zinc blende aluminium arsenide, missing arsenic atom complexed with hydrogen at an interstitial site, charge state +2, C_3v symmetry | RPBE at r2SCAN's lattice | bond length H-Al (at the defect, 64-site cell, one k-point): 1.678 Å